Simulation summary

Calculations on ordered Ga$_{2.5}$Al$_{0.5}$N$_2$P (R3) with DFT (r2SCAN) yield a conduction-band effective mass of 0.17 m0.